DFT results

With PBE, we obtain for SnHfSiGeO8 [Imm2, #44] an average volume per atom of 11 Å3/atom.
Calculations on Sn2TiSiO8 [C2/m, #12] with PBE yield an average volume per atom of 11 Å3/atom.
Calculations on the (100) surface of TiTaSi2 [Immm] (5.4 Å film) with PBEsol (remark: doubtful: it includes the strain energy of another functional's geometry) yield a γ_surf of 2.3 J/m^2.
With PBE, we obtain for Na3HF2 [C2/m] a ΔHf of -1.9 eV/atom.
With PBEsol, we obtain for a (10-10)-oriented L11 CuNi surface (5.7 Å film) (remark: doubtful) a spin polarisation in the vicinity of the Fermi level of -40.29 %.
Calculations on tungsten on the hafnium site (W(Hf)) in HfTi2CN2 [P3m1, #156] (1 in 4) with r2SCAN yield a density of states within about 0.4 eV of the Fermi energy of 0.364 states/eV per atom.
Calculations on TiMg4SiO8 [P3m1, #156] with HSEsol yield a calculated largest Eg near the Fermi energy of 6.216 eV and a calculated gap between the highest occupied and lowest unoccupied levels of 6.216 eV.
With LDA, we obtain for a (110)-cut slab of FeCo (about 8 Å thick, with Ti for the outermost Fe) a net magnetization of 1.1 μB per atom.
Calculations on a sheet of beta-PbO [Pbcm] (1 layer) with PBE+D3 yield a ΔHf of -1.0 eV/atom.
Calculations on a (11-20)-oriented VBGe2 surface [P3m1, #156] (7.2 Å film) with LDA yield a vacuum work function of 4.6 eV.
With LDA, we obtain for Ge5Si [Imm2] a ΔHf of 0.0 eV/atom.
Calculations on a nanosheet of Ge4H (with F for the outermost H) with PBEsol yield an electron affinity of 6.9 eV.
With PBE+D3, we obtain for silicon on the antimony site (Si(Sb)) (3-fold site) in a sheet of Bi2Sb2SeTe2S3 (12.5% Si) a vacuum work function of 4.7 eV.
Calculations on the (11-20) surface of Zn2AsBr [R3m] (4.0 Å film) with r²SCAN+rVV10 yield an ionisation energy of 6.0 eV.
With PBEsol, we obtain for a (11-20)-oriented CdBe3S3Se surface [R3m, #160] (7.2 Å film) an ionisation energy of 5.7 eV.
Calculations on Nb substituting for Zr in Zr2CN [R-3m] (1 in 14) with PBEsol yield a substitutional energy of 1.1 eV.
With r2SCAN, we obtain for a (10-11)-oriented AlCu4 surface [R-3m, #166] (6.8 Å film) a vacuum work function of 4.3 eV.
With PBE, we obtain for Ti3HfO8 [I-42m, #121] (remark: doubtful: it includes the strain energy of another functional's geometry) a mixing energy relative to HfO2 and TiO2 in the P42/nmc structure of -13.74 meV/atom.
With r2SCAN, we obtain for a neutral vacancy on the phosphorus sublattice (V(P)) in cristobalite-type BPO4 [I-4, #82] (48-atom cell) an average outward relaxation of the first-neighbor shell around the defect of -0.066 Å and a displacement d_max of the most displaced host atom of 0.236 Å.
Calculations on a neutral vacancy on the tin sublattice (V(Sn)) in SnInPBr [R3m, #160] (28-atom cell, from the pure elements) with PBEsol yield an E_f of 0.6 eV.
Calculations on the (100) surface of CaBe2Ge2 [P4/nmm] (6.0 Å film) with PW91 yield a density of states within about 0.2 eV of the Fermi energy of 0.396 states/eV per atom.
Calculations on a nanosheet of SnTi2ZrTe8 [P2/m, #10] (1 layer) with LDA (remark: doubtful: it includes the strain energy of another functional's geometry) yield a ΔHf of -0.5 eV/atom.
With GFN1-xTB (tight binding), we obtain for MoW2NbS8 [P3m1, #156] a density of states within about 0.4 eV of the Fermi energy of 0.258 states/eV per atom.
With SevenNet-0 (machine-learned potential), we obtain for a neutral vacancy on the niobium sublattice (V(Nb)) in NbTaC2 [P4/mmm, #123] (32-atom cell, from the pure elements) an E_f of 3.4 eV.